Q: What does mTASK give for Mg2CdHg4Se7 (magnesium cadmium mercury selenide) (space group R3m, rhombohedral)?
A: The orientationally averaged effective hole mass (harmonic average) is 0.225 m_e.